DFT results

We ran HSE06 on Ti on In's site next to interstitial O in bixbyite In2O3 in Ia-3 (charge +2, spin 1/2, on the In site with 6 O at a mean 2.19 Å, about C1 symmetry, nucleus: In with 6 O at 2.08 to 2.29 Å, 3.21 Å from the atom with the most spin) and found that its NQCC of ¹¹⁵In is 177 MHz, its asymmetry parameter η is 0.16, its spin-up minus spin-down electron count in the atom's Voronoi cell is -0.001 electrons, its site-projected net spin of s character (PAW sphere) is -0.001 electrons and its spin-up minus spin-down p occupation in the atom's PAW sphere is -0.001 electrons.